First-principles data

- 4H-CSi (space group P6$_3$mc, #186), pair made of a substitutional vanadium impurity at the silicon site and a hydrogen interstitial, 4H polytype, charge +1, spin 1/2, on the quasi-cubic site of Si, about C1 symmetry, nucleus: Si with 4 C at 1.85 to 1.95 Å and 1 V at 2.62 Å, 2.62 Å from the atom with the most spin: DD-PBE0 on HSE06 geometries (remark: the isotropic part lacks core polarization) isotropic ²⁹Si hyperfine coupling a -35.1 MHz, axial ²⁹Si hyperfine coupling b (A∥ = a + 2b) -1.15 MHz
- Si, pair made of a carbon substitutional and an indium substitutional (CSi–InSi), charge 0, spin 1/2, about Cs symmetry, nucleus: Si with 4 Si at 2.36 Å, 3.78 Å from the atom with the most spin, mean of 2 alike, the higher in isotropic coupling's size of 2 such: r2SCAN on HSE06 geometries (remark: the cell is far too small for this state; the isotropic part lacks core polarization) isotropic ²⁹Si hyperfine coupling a -5.99 MHz, axial ²⁹Si hyperfine coupling b (A∥ = a + 2b) -3.07 MHz